Calculated properties

GeSe2 in the amorphous state, reaction Se-Se + H2S → Se-SH + H-Se of one molecule with one Se-Se bond, at one 2.36 Å bond picked as typical, with the attacked Se bonded to 1 Se and 1 Ge, and the leaving Se to 1 Ge and 1 Se at an angle of 98° to the bond | PBE0-D3(BJ) on r²SCAN+rVV10 geometries (remark: a learned potential made the glass; the highest of 2 saddles) | calculated gap of the cell at Γ (at the transition state) 2.08 eV
La2O3 in the amorphous state, reaction La-O + HBr → La-Br + H-O of one molecule with one La-O bond, one 2.53 Å bond, chosen for its low-lying saddle point, between the attacked La (bonded to 6 O) and the leaving O (bonded to 4 La, at 98°, 106° and 139° to the bond) | r²SCAN+rVV10 (remark: a learned potential made the glass) | calculated gap of the cell at Γ (before the molecule comes) 3.71 eV
HfSiO4 in the amorphous state, reaction Hf-O + CH3OH → Hf-OCH3 + H-O of one molecule with one Hf-O bond, single site chosen for low TS energy, bond length: 1.98 Å, attacked Hf coordination: 6 O, leaving O coordination: 1 Si + 1 Hf, bond angle at that O: 142° | PBE0-D3(BJ) on r²SCAN+rVV10 geometries (remark: a learned potential made the glass) | calculated gap of the cell at Γ (before the molecule comes) 6.72 eV | calculated gap of the cell at Γ (with the molecule beside it, before it reacts) 6.79 eV